formula & space group & system & method & remark & result \\
\hline
Bi1 Ge2 Nb2 Sb1 & P4mm & +0.8% biaxial strain in the (100) plane & GGA-PBEsol & - & DOS within ~0.2 eV of E$_F$ 0.291 states/eV per atom; elastic strain energy 1.703 meV per atom; direction-averaged in-plane stress σ$_{ip}$ (positive for tension) 1.846 GPa \\
B1 La1 Pt3 & P6/mmm & -1.6% biaxial strain in the (0001) plane & LDA+SOC & - & DOS within ~0.2 eV of E$_F$ 0.412 states/eV per atom \\
Mn1 Mo1 & Cmmm & - & MS2 & - & DOS within ~0.2 eV of E$_F$ 0.791 states/eV per atom; average v$_F$ 5.267 10⁵ m/s; spin polarisation near the Fermi level 29.75 %; maximum local spin moment 1.592 μB \\
Ba1 Ni1 S1 Te1 & Pmm2 & at 2 GPa & GGA-PBE & doubtful: the average over energy may be far from the value at the Fermi level itself, and can even change the other way & DOS within ~0.2 eV of E$_F$ 0.579 states/eV per atom \\